{"formula": "elementary step cyclo[C(CC)CCC(CH)CHCH]* + O* -> cyclo[C(C)CCC(CC)CHCH]* + OH* on the Ru(10-15) surface", "xc": "harmonic transition-state theory on rev-vdW-DF2", "remark": "this method missed its lab check on barriers", "log10 of the forward reaction rate per site in s⁻¹ at unit coverages and 200 °C": -4.2, "log10 of the forward reaction rate per site in s⁻¹ at unit coverages and 300 °C": -1.1, "log10 of the forward reaction rate per site in s⁻¹ at unit coverages and 400 °C": 1.1, "log10 kb (s⁻¹ per site, unit coverages) at 300 °C": 3.3}
{"formula": "CH2CH* dissociation to C2H2* + H* at the (111) surface of molybdenum", "xc": "harmonic transition-state theory on rev-vdW-DF2", "remark": "this method missed its lab check on barriers", "decadic logarithm of the forward rate coefficient in s⁻¹ at 200 °C": 12.3, "decadic logarithm of the forward rate coefficient in s⁻¹ at 300 °C": 12.4, "decadic logarithm of the forward rate coefficient in s⁻¹ at 400 °C": 12.5, "log10 kb (s⁻¹ per site, unit coverages) at 300 °C": 3.9}
{"formula": "the reaction Ir(acac)3* → Ir(CH3C(O)CC(CH3)O)(acac)2* + H* on Ir(111) precovered with 1.9 acac per nm²", "case": "1.61 nm² cell, acac: acetylacetonate", "xc": "harmonic transition-state theory on RPBE//rev-vdW-DF2", "remark": "the barrier may be too high, as the path starts above the reactants' lowest state; may be too fast, as any rise to the separated fragments isn't counted; the reactant is unbound in this method, so this means little", "decadic logarithm of the forward rate coefficient in s⁻¹ at 200 °C": -31.9, "decadic logarithm of the forward rate coefficient in s⁻¹ at 300 °C": -24.7, "decadic logarithm of the forward rate coefficient in s⁻¹ at 400 °C": -19.5}
{"formula": "Al(C2H5)2Cl_ad → Al(C2H5)2_ad + Cl_ad on Al-terminated γ-TiAl (110)", "xc": "harmonic transition-state theory on r²SCAN+rVV10//rev-vdW-DF2", "remark": "the same calculation in rev-vdW-DF2 missed its lab check on barriers; the slab's lower magnetic state isn't used; a reactant or product has no intact minimum", "decadic logarithm of the forward rate coefficient in s⁻¹ at 200 °C": 9.8, "decadic logarithm of the forward rate coefficient in s⁻¹ at 300 °C": 10.3, "decadic logarithm of the forward rate coefficient in s⁻¹ at 400 °C": 10.7, "log10 of the probability of reaction per surface impingement from the gas at 300 °C": 0.0}